First-principles data

Calculations on a surface O atom (bonded to 2 Si, and to Sn of the adsorbate; 0.7 Å below the adsorbate-free surface's top heavy atom) beside intact adsorbed Sn(NMe2)4 on amorphous SiO$_2$ after drying, with 1.4 free OH/nm² and exposed, strained Si centers (coverage 0.69 per nm²) with r²SCAN ΔSCF on r²SCAN+rVV10 geometries (remark: its lab check passed, but had no case like this; one small patch, and a learned potential made the glass; the surface is metastable, as it has a lower form) yield an O 1s binding energy (referenced to the vacuum level of the adsorbate-free surface, calibrated to one measured line) of 537.12 eV, a ΔBE(O 1s) vs. the substrate peak of -1.05 eV, an O 1s core-level shift excluding final-state screening, relative to the same line of the substrate of -0.06 eV and an O 1s XPS shift due to final-state effects, measured from the substrate's own peak of -0.99 eV.